PBEsol predicts that CoNiCu3 [Cm] has a mass per unit volume of 9.355 g/cm³, a ⟨d$_{NN}$⟩ of 2.446 Å, a cell parameter a of 10.60 Å, a b of 3.519 Å, a lattice parameter c of 10.27 Å and an interaxial angle β in the conventional cell of 121.0 °.
PBEsol predicts that hexagonal intermetallic UPtIn [P$\bar{6}$2m] has a mass per unit volume of 14.49 g/cm³, a ⟨d$_{NN}$⟩ of 2.836 Å, a cell parameter a of 7.259 Å, a lattice parameter c of 4.128 Å and an average distance from the In site to its 4 nearest neighbors of 2.760 Å. In the lab, it shows a = 7.405 Å (Fe2P type).
r²SCAN gives vacancy-ordered double perovskite cesium hexaiodotellurate(IV) a mass per unit volume of 4.554 g/cm³, a ⟨d$_{NN}$⟩ of 3.235 Å, a cell parameter a of 11.90 Å and an average distance from the Te site to its 6 nearest neighbors of 2.958 Å. Experiment gives it a density of 4.7 g/cm³ (cubic) and a = 11.7 Å (K2PtCl6 type, X-ray powder diffraction).
r²SCAN gives trigonal cesium palladium nickel hydride (Cs$_{2}$PdNiH$_{6}$) [P$\bar{3}$m1] a mass per unit volume of 4.328 g/cm³, a ⟨d$_{NN}$⟩ of 1.940 Å, a cell parameter a of 6.224 Å, a lattice parameter c of 4.998 Å and an average distance from the Cs site to its 18 nearest neighbors of 3.480 Å.
r²SCAN gives hexagonal intermetallic VRu$_{7}$ [P$\bar{6}$m2] a mass per unit volume of 11.71 g/cm³, a ⟨d$_{NN}$⟩ of 2.634 Å, a cell parameter a of 5.392 Å, a lattice parameter c of 4.272 Å and an average distance from the Ru site to its 12 nearest neighbors of 2.670 Å.
HSE06 predicts that barium platinate (BaPtO3) [No. 182] has a mass per unit volume of 7.348 g/cm³, a ⟨d$_{NN}$⟩ of 2.155 Å, a cell parameter a of 5.966 Å, a lattice parameter c of 5.577 Å and an average distance from the Ba site to its 6 nearest neighbors of 2.686 Å.
r²SCAN+D3(BJ) predicts that monoclinic niobium rhenium telluride (Nb$_{2}$ReTe$_{6}$) [C2/m] has a mass per unit volume of 7.953 g/cm³, a ⟨d$_{NN}$⟩ of 2.715 Å, a cell parameter a of 17.46 Å, a b of 3.590 Å, a lattice parameter c of 8.221 Å and an interaxial angle β in the conventional cell of 112.8 °.
r²SCAN gives VPd3 [Pm-3m] (-0.5% biaxial strain in the (001) plane) a mass per unit volume of 10.61 g/cm³, a ⟨d$_{NN}$⟩ of 2.728 Å, a smallest first-neighbour distance of vanadium of 2.728 Å and a distance from V to its farthest first-shell neighbor of 2.741 Å.
PBEsol predicts that PuF3 [P63/m] has a mass per unit volume of 8.329 g/cm³, a ⟨d$_{NN}$⟩ of 2.358 Å, a cell parameter a of 6.066 Å, a lattice parameter c of 3.768 Å and an average distance from the F site to its 3 nearest neighbors of 2.406 Å. Experimentally, PuF3 (hexagonal, P-3c1) has a density of 9.32 g/cm³ (293 K).
r²SCAN gives monoclinic iridium palladium nickel silicide (IrPd$_{2}$NiSi$_{4}$) [Pm] a mass per unit volume of 8.553 g/cm³, a ⟨d$_{NN}$⟩ of 2.366 Å, a cell parameter a of 8.106 Å, a b of 3.407 Å, a lattice parameter c of 8.137 Å and an interaxial angle β in the conventional cell of 95.41 °.
HSE06 gives trigonal magnesium cadmium beryllium selenide (MgCdBe$_{2}$Se$_{4}$) [P3m1] a mass per unit volume of 4.434 g/cm³, a ⟨d$_{NN}$⟩ of 2.355 Å, a cell parameter a of 3.915 Å, a lattice parameter c of 13.28 Å and an average distance from the Se site to its 4 nearest neighbors of 2.438 Å.
r²SCAN gives tetragonal cobalt platinum nickel germanide (CoPtNi$_{2}$Ge$_{2}$) [P4mm] (remark: doubtful: a missing or small moment may come from starting with too little spin, or none) a mass per unit volume of 11.17 g/cm³, a ⟨d$_{NN}$⟩ of 2.348 Å, a cell parameter a of 3.548 Å, a lattice parameter c of 6.102 Å and an average distance from the Co site to its 13 nearest neighbors of 2.775 Å.
r²SCAN+D3(BJ) predicts that trigonal YCuP$_{2}$Te$_{6}$ [P$\bar{3}$1c] has a mass per unit volume of 5.370 g/cm³, a ⟨d$_{NN}$⟩ of 2.516 Å, a cell parameter a of 7.008 Å, a lattice parameter c of 14.25 Å and an avg. 1NN shell distance (Te site) of 2.449 Å.
r²SCAN predicts that cubic sodium yttrium cobalt oxide (NaYCo$_{4}$O$_{8}$) [F$\bar{4}$3m] (biaxially strained by -3% in the (001) plane) has a mass per unit volume of 5.482 g/cm³, a ⟨d$_{NN}$⟩ of 1.942 Å, a smallest first-neighbour distance of yttrium of 2.096 Å, a distance from Y to its farthest first-shell neighbor of 2.096 Å and an out-of-plane strain normal to (001) of 4.597 %.
r²SCAN predicts that cubic intermetallic Pd$_{3}$Zn [Fm$\bar{3}$m] has a mass per unit volume of 10.86 g/cm³, a ⟨d$_{NN}$⟩ of 2.673 Å, a cell parameter a of 6.173 Å and an average distance from the Zn site to its 8 nearest neighbors of 2.673 Å.
rev-vdW-DF2 predicts that monoclinic In$_{3}$GaTeSe$_{3}$ [Cm] has a mass per unit volume of 5.388 g/cm³ and a ⟨d$_{NN}$⟩ of 2.679 Å.
HSE06 predicts that tetragonal potassium hexabromotitanate(IV) (K$_{2}$TiBr$_{6}$) [I4/m] has a mass per unit volume of 3.421 g/cm³, a ⟨d$_{NN}$⟩ of 2.716 Å, a cell parameter a of 7.357 Å, a lattice parameter c of 10.86 Å and an average distance from the Ti site to its 6 nearest neighbors of 2.506 Å.
r²SCAN gives orthorhombic silver aluminum ditelluride (AgAlTe$_{2}$) [Amm2] a mass per unit volume of 5.197 g/cm³, a ⟨d$_{NN}$⟩ of 2.650 Å, a cell parameter a of 8.910 Å, a b of 8.849 Å, a lattice parameter c of 12.65 Å and an average distance from the Te site to its 4 nearest neighbors of 2.728 Å.
r²SCAN+rVV10 predicts that rhombohedral CaPbTl$_{2}$Se$_{2}$Cl$_{2}$ [R3m] has a mass per unit volume of 6.103 g/cm³, a ⟨d$_{NN}$⟩ of 2.978 Å, a cell parameter a of 4.234 Å, a lattice parameter c of 46.53 Å and an average distance from the Cl site to its 3 nearest neighbors of 2.931 Å.
PBEsol gives face-centered cubic nickel a mass per unit volume of 9.387 g/cm³, a ⟨d$_{NN}$⟩ of 2.449 Å, a cell parameter a of 3.463 Å and an average distance from the Ni site to its 12 nearest neighbors of 2.449 Å. In the lab, it shows a density of 8.9 g/cm³ (fcc, 298 K) and a = 3.52 Å (fcc, 298 K).
PBEsol gives tetragonal intermetallic CrFe$_{2}$Co [I$\bar{4}$m2] (remark: doubtful) a mass per unit volume of 9.022 g/cm³, a ⟨d$_{NN}$⟩ of 2.437 Å, a cell parameter a of 3.451 Å, a lattice parameter c of 6.882 Å and an average distance from the Co site to its 12 nearest neighbors of 2.438 Å.
r²SCAN gives monoclinic La$_{3}$GeS$_{2}$ [C2/m] (C2/m-type ordering) a mass per unit volume of 5.574 g/cm³, a ⟨d$_{NN}$⟩ of 3.013 Å, a cell parameter a of 7.408 Å, a b of 12.82 Å, a lattice parameter c of 7.368 Å and an interaxial angle β in the conventional cell of 109.6 °.
HSE06+D3 gives monoclinic C$_{5}$Cl$_{3}$BrOS [P2$_{1}$/c] a mass per unit volume of 2.070 g/cm³, a ⟨d$_{NN}$⟩ of 1.507 Å, a cell parameter a of 4.140 Å, a b of 12.22 Å, a lattice parameter c of 18.95 Å and an interaxial angle β in the conventional cell of 99.75 °.
r²SCAN predicts that BiScTe3 [R3m] has a mass per unit volume of 6.383 g/cm³, a ⟨d$_{NN}$⟩ of 2.982 Å, a cell parameter a of 4.275 Å, a lattice parameter c of 31.39 Å and an average distance from the Sc site to its 6 nearest neighbors of 3.019 Å.
HSE06 predicts that KAcCl4 [Fd-3m] has a mass per unit volume of 3.564 g/cm³, a ⟨d$_{NN}$⟩ of 3.025 Å and a cell parameter a of 14.49 Å.
r²SCAN+D3(BJ) predicts that orthorhombic InB$_{7}$N$_{8}$ [Imm2] has a mass per unit volume of 3.063 g/cm³, a ⟨d$_{NN}$⟩ of 1.498 Å, a cell parameter a of 2.612 Å, a b of 26.62 Å, a lattice parameter c of 4.718 Å and an average distance from the In site to its 3 nearest neighbors of 1.779 Å.
PBEsol predicts that Ca2ScIn9 [I4/mmm] has a mass per unit volume of 6.735 g/cm³, a ⟨d$_{NN}$⟩ of 3.193 Å, a cell parameter a of 6.475 Å, a lattice parameter c of 27.25 Å and an average distance from the Sc site to its 12 nearest neighbors of 3.207 Å.
PBEsol gives TiPd3 [I4/mmm] a mass per unit volume of 10.49 g/cm³, a ⟨d$_{NN}$⟩ of 2.739 Å, a cell parameter a of 3.874 Å, a lattice parameter c of 7.746 Å and an average distance from the Ti site to its 12 nearest neighbors of 2.739 Å.
PBEsol predicts that hexagonal cesium gadolinium oxide (CsGdO$_{2}$) [P6$_{3}$/mmc] has a mass per unit volume of 7.211 g/cm³, a ⟨d$_{NN}$⟩ of 2.522 Å, a cell parameter a of 3.560 Å, a lattice parameter c of 13.52 Å and an average distance from the O site to its 3 nearest neighbors of 2.347 Å.
PBEsol gives tetragonal intermetallic CuVAl [I4mm] a mass per unit volume of 6.019 g/cm³, a ⟨d$_{NN}$⟩ of 2.574 Å, a cell parameter a of 2.701 Å, a lattice parameter c of 10.70 Å and an average distance from the Cu site to its 12 nearest neighbors of 2.621 Å.
PBEsol gives FePd8 [I4/mmm] a mass per unit volume of 11.72 g/cm³, a ⟨d$_{NN}$⟩ of 2.686 Å, a cell parameter a of 8.186 Å, a lattice parameter c of 3.836 Å and an average distance from the Pd site to its 12 nearest neighbors of 2.727 Å.
r²SCAN predicts that tetragonal hafnium aluminum nitride (HfAlN) [P4/nmm] has a mass per unit volume of 9.161 g/cm³, a ⟨d$_{NN}$⟩ of 2.204 Å, a cell parameter a of 3.157 Å, a lattice parameter c of 7.985 Å and an avg. 1NN shell distance (Al site) of 2.193 Å.